r2SCAN run on lead platinum sulfide (Pb4PtS3) in Pm-3m finished: energy of formation = -0.51 eV per atom
r²SCAN+rVV10 run on GaAl2AsSe3 in Cm finished: energy of formation = -0.79 eV per atom